DFT results

compound, space group, case, method, remark, result
cubic yttrium(III) oxide, Ia-3, "Si_Y–V_Y complex, charge -1, spin 1/2, on the Y site with 6 O at a mean 2.28 Å and the Y site with 6 O at a mean 2.28 Å, about C1 symmetry, nucleus: Y with 6 O at 2.20 to 2.55 Å, 2.21 Å from the atom with the most spin", DFT-HSE06, this charge is never the stable one; the isotropic part lacks core polarization, smallest-magnitude principal component of A(⁸⁹Y) 7.69 MHz; intermediate-magnitude principal component of A(⁸⁹Y) 8.49 MHz; ⁸⁹Y HFC principal value (largest in magnitude) 8.76 MHz
the reaction Si3H8* + F* → SiH3SiH2SiH2* + HF* on Si/Ti-terminated Ti5Si3(0001), -, -, harmonic transition-state theory on RPBE//rev-vdW-DF2, "the program warned about an electronic state; an adsorbate has partly split; a much lower path may exist; only an estimate, as no saddle converged", log10 of the reverse reaction rate per site in s⁻¹ at unit coverages and 300 °C 6.9